Ba3Mg2Cd2Au4 (space group Imm2) | DFT (r2SCAN) | average distance d_avg from Cd to the 10 nearest atoms 3.224 Å